DFT results

According to HSE06, the (100) surface plane of CdZn2SSe2 (I-4m2) (10.0 Å film) has a specific surface energy of 0.35 J m-2.
According to SevenNet-0 (machine-learned potential), the (11-20) surface of Cr2GaC (R-3m) (4.3 Å film) has a specific surface energy of 2.59 J m-2.
According to PET-MAD-S 1.6 (machine-learned potential), the (110) surface plane of tantalum iridium aluminum antimonide (Ta2Ir2AlSb) (I-42d) (8.6 Å film) has a specific surface energy of 2.18 J m-2.
At the r2SCAN level, the (10-10) surface of RhAl2 (P-62m) (6.1 Å film) shows a specific surface energy of 1.81 J m-2.
According to HSE06, the (11-20) surface plane of Mg-Pd-Au-Bi compound Mg2Pd4AuBi (R-3m) (11.3 Å film) (remark: doubtful: it includes the strain energy of another functional's geometry) has a specific surface energy of 0.92 J m-2.
At the HSE06 level, the (101) surface plane of Y-Ni-Cu compound YNi2Cu4 (I4/mmm) (7.6 Å film) (remark: doubtful: it includes the strain energy of another functional's geometry) shows a specific surface energy of 1.61 J m-2.
According to HSE06, the (11-20) surface of SrPtZn (P-6m2) (6.5 Å film) (remark: doubtful: it includes the strain energy of another functional's geometry) has a specific surface energy of 0.85 J m-2.
At the PBEsol level, the (101) surface of FeCo3Ga2 (P4/mmm) (8.1 Å film) shows a specific surface energy of 2.60 J m-2.
According to r2SCAN+SOC, the (100) surface plane of BaHAt (P4/nmm) (11.8 Å film) (remark: doubtful: it includes the strain energy of another functional's geometry) has a specific surface energy of 0.37 J m-2.
According to HSE06, the (10-10) surface of Ca2VIr3 (P63/mmc) (4.7 Å film) (remark: doubtful: it includes the strain energy of another functional's geometry) has a specific surface energy of 1.55 J m-2.
According to PET-MAD-S 1.6 (machine-learned potential), the (110) surface of IrGe (Pnma) (4.5 Å film) has a specific surface energy of 1.72 J m-2.
According to HSE06, the (100) surface plane of indium aluminum nitride (In4AlN5) (I-4m2) (6.9 Å film) (remark: doubtful: the cells may differ in a second way, such as a distortion that only some of them made, so their differences needn't come from the stated change) has a specific surface energy of 1.56 J m-2.
At the LDA level, the (010) surface of InGaAlP3 (Cc) (17.8 Å film) (remark: doubtful: it includes the strain energy of another functional's geometry) shows a specific surface energy of 0.98 J m-2.
According to PET-OMat-S (machine-learned potential), the (100) surface plane of strontium telluride (SrTe3) (P-421m) (15.5 Å film) has a specific surface energy of 0.01 J m-2.
At the LDA level, the (110) surface plane of half-Heusler MgPdSb (6.6 Å film) (remark: doubtful: it includes the strain energy of another functional's geometry) shows a specific surface energy of 1.10 J m-2.
At the PET-OMat-S (machine-learned potential) level, the (11-20) surface plane of scandium indium sulfide (ScInS2) (P63/mmc) (5.5 Å film) shows a specific surface energy of 0.56 J m-2.
According to r2SCAN, the (101) surface plane of Sr-Ni-Sn compound SrNi4Sn2 (I4/mcm) (10.9 Å film) has a specific surface energy of 1.21 J m-2.
According to r2SCAN+D3(BJ)-ATM, the (010) surface plane of barium lanthanum oxide (Ba3LaO4) (C2/m) (9.4 Å film) has a specific surface energy of 0.98 J m-2.
According to r2SCAN, the (0001) surface plane of Pd2TeSe6 (P-31m) (9.7 Å film) has a specific surface energy of 0.10 J m-2.
At the HSE06 level, the (001) surface plane of RhAsS (P213) (5.8 Å film) shows a specific surface energy of 1.13 J m-2.
At the SOGGA level, the (001) surface plane of titanium ruthenium oxide (TiRuO3) (P21/m) (13.4 Å film) (remark: doubtful: it includes the strain energy of another functional's geometry) shows a specific surface energy of 0.79 J m-2.
At the r2SCAN level, the (100) surface of PuOs2Si2 (I4/mmm) (8.2 Å film) (remark: doubtful: it includes the strain energy of another functional's geometry) shows a specific surface energy of 2.41 J m-2.
At the HSE06 level, the (010) surface plane of BaYNO (Pca21) (8.4 Å film) shows a specific surface energy of 0.36 J m-2.
According to r2SCAN, the (010) surface of AuSn3Sb (P21/c) (6.7 Å film) has a specific surface energy of 0.37 J m-2.